First-principles data

* Ga1 Ge1 Nb1(131) surface (Cmcm, No. 63): the study of adsorption in HSE06 (starting from r2SCAN's structures) HSE06 adsorption energy of N -0.77 eV